compound; case; method; remark; result
vacant Si site near the interface between a SiO2 overlayer and Si0.5Ge0.5(001) constrained to the in-plane lattice of Si; Si0.5Ge0.5 side of interface 1, d = 2.2 Å, NN = 2 Ge + 2 Si; HSE06; "one site in one model; not converged with the cell's size; this method missed its lab check"; spacing of the (q/q−1) and (q+1/q) charge transition levels, U_eff = ε(q/q−1) − ε(q+1/q), at q = -1 0.37 eV
interstitial hydrogen near the interface of a HfO2 layer on Ga-terminated GaAs(001); 2.5 Å into the GaAs from interface 2, the lower cation-terminated (001) face of GaAs against HfO2, bonded to 1 As at charge +1, bonded to 1 Ga at charge -1; HISS; "one site in one model; the same calculation in HSE06 missed its lab check"; spacing of the (q/q−1) and (q+1/q) charge transition levels, U_eff = ε(q/q−1) − ε(q+1/q), at q = 0 -0.91 eV
O atom in an interstitial position near the boundary between orthorhombic Hf0.5Zr0.5O2(100) and amorphous SiO2; 0.4 Å into the orthorhombic Hf0.5Zr0.5O2 from interface 1, bonded to 1 Hf + 2 O at charge +2, bonded to 1 Hf + 1 Si + 1 Zr at charge -2; r²SCAN; "one site in one model; the defect moves or rebonds away from this site; its depth differs with its charge; the same calculation in HSE06 missed its lab check"; "spacing of the (q/q−1) and (q+1/q) charge transition levels, U_eff = ε(q/q−1) − ε(q+1/q), at q = +1 -0.10 eV; spacing of the (q/q−1) and (q+1/q) charge transition levels, U_eff = ε(q/q−1) − ε(q+1/q), at q = 0 1.21 eV"
interstitial C defect in the near-interface region of an Al2O3/4H-SiC(0001) stack; 3.1 Å deep in amorphous Al2O3, counted from interface 1 (Si face (0001) of 4H-SiC), coordinated by 1 Al and 2 O at charge +2, by 4 Al at charge -4; HISS; "one site in one model; includes a wider rearrangement of the stack; its depth differs with its charge; the same calculation in HSE06 missed its lab check"; spacing of the (q/q−1) and (q+1/q) charge transition levels, U_eff = ε(q/q−1) − ε(q+1/q), at q = -1 0.30 eV